Compound; Symmetry; Functional; Remark; Formation energy from the elements [eV per atom]
Rb4I7Cl; Amm2, no. 38; r2SCAN; -; -1.33
Sn6PdPt2; P-3m1, no. 164; LDA; doubtful: it includes the strain energy of another functional's geometry; -0.48
Al3AgY3Ge2; P-62m, no. 189; OFR2; doubtful: it includes the strain energy of another functional's geometry; -0.67
CuAu2Ag7; Pm, no. 6; HSE06; -; -0.02
Ni8CoFe; P4/m, no. 83; HSE06; -; -0.15
Sr2AsBr; I41/amd; SOGGA; -; -1.59
Al2GaCuRh2Hf3; Amm2, no. 38; HSE06; doubtful: it includes the strain energy of another functional's geometry; -0.83
Sn6Pb6S8TeSe3; Cm, no. 8; MS-B86bl; doubtful: it includes the strain energy of another functional's geometry; -0.35
Zn2AuPt3; P4/mmm, no. 123; r2SCAN+SOC; -; -0.39
1T-CrTe2; P-3m1; LDA; doubtful: it includes the strain energy of another functional's geometry; -0.07
Zn2Rh5Ti; I4/mmm, no. 139; LDA; doubtful: it includes the strain energy of another functional's geometry; -0.49
PdNiZnIn; F-43m; GAM; -; -0.38